Computed values

compound; case; method; remark; O 1s binding energy shift without final-state effects, relative to the O average in the defect-free film [eV]; change in the atom's initial-state O 1s binding energy on introducing the defect [eV]
amorphous InGaZnO4 of low density (5.24 g/cm³); "O atom (bonded to 3 In and 1 Zn; to 2 In and 1 Zn without the defect; 3.29 Å from the defect) at interstitial H (charge -1; as H on metal; nearest metals Zn at 1.6 Å, In at 2.0 Å, Ga at 2.9 Å, Ga at 3.1 Å and In at 3.3 Å)"; DFT-r2SCAN; "not checked against measurements; a learned potential made the glass; usually not the lowest form at this charge; without the cell's charged background, about 0.2 eV higher per unit of positive charge; with the core hole its sign may differ"; -0.47; -0.28